DFT (r2SCAN) run on cubic TiS2 (Fd-3m) finished: reflectance at 589 nm = 44.24 %, refractive index at 589 nm = 2.486, extinction coefficient at 589 nm = 2.384, refractive index at 193 nm = 0.971, extinction coefficient at 193 nm = 1.778; vs lab value: TiS2 (P-3m1): refractive index = 3.79 (at 589 nm, only one index listed)